Simulation summary

DFT (PBEsol) gives the point defect v_Si (q = 0) in SnSiC2 (space group No. 115) (32-atom cell) (remark: doubtful) a calculated largest E_g near the Fermi energy of 0.811 eV.
DFT (PBEsol) predicts that a substitutional vanadium impurity at the Cd site in MgCdTe2 (space group No. 160) (under +0.75% of biaxial strain in the (0001) plane ({111} on the underlying cubic axes), 25% V) has a calculated largest E_g near the Fermi energy of 0.567 eV and a calculated HOMO-LUMO energy gap ΔE_HL of 0.000 eV.
DFT (r2SCAN) gives the point defect Sb_As (q = 0) (site 3 of 5) in Ga6As5Sb (space group No. 1) (24-atom cell) a calculated largest E_g near the Fermi energy of 0.442 eV and a calculated HOMO-LUMO energy gap ΔE_HL of 0.442 eV.
PBE+D3 gives the point defect Si_Al in InGaAlN3 (space group No. 156) (1 in 4) a calculated largest E_g near the Fermi energy of 0.521 eV and a calculated HOMO-LUMO energy gap ΔE_HL of 0.000 eV.
DFT (PBE) predicts that the point defect v_O (q = 0) (6-fold site) in BaPbZr2O6 (space group No. 38) (30-atom cell) has a calculated largest E_g near the Fermi energy of 2.858 eV.
HSE06+D3(BJ) gives the point defect v_Cd (q = 0) in CdZnTe2 (space group No. 115) (32-atom cell) a calculated largest E_g near the Fermi energy of 1.477 eV, a calculated HOMO-LUMO energy gap ΔE_HL of 0.000 eV, a total spin moment per cell of 2 μB and a maximum local spin moment of 0.181 μB.
Experiment gives AlP (F-43m) a band gap of 2.45 eV (300 K). DFT (PBE) predicts that wurtzite aluminum monophosphide has a calculated largest E_g near the Fermi energy of 1.956 eV and a calculated HOMO-LUMO energy gap ΔE_HL of 1.956 eV.
DFT (PBEsol) predicts that Sn substituting for Bi in BaMg2Bi2 (space group P-3m1) (8.33% Sn) has a calculated largest E_g near the Fermi energy of 0.547 eV and a calculated HOMO-LUMO energy gap ΔE_HL of 0.000 eV.